{"compound": "second transition state in the aqueous cleavage of the Si-H bond of SiH-H on an edge of a ten-atom cage cut from silicon and capped with H, as on a (100) face (a cluster model of silicon) by HF", "system": "3 further explicit waters, etchant at 1 mol/L, associative path; at this point: Si-H breaks and H transfer", "method": "ωB97M-V/SMD//B3LYP-D4", "Si(central)–H(leaving) Wiberg index": 0.41, "IAO charge on the central Si atom [e]": 0.64, "intrinsic atomic orbital (IAO) charge of the departing hydrogen [e]": -0.29}
{"compound": "F-decorated •Ge≡Ge_3 center in the near-interface region of a SiO2/Ge(001) stack", "system": "0.7 Å into the Ge from interface 1", "method": "HSE", "remark": "one site in one model; shallow levels aren't counted; a lower structure may be missing", "thermodynamically stable charge state across the entire band gap of Ge [e]": 0.00}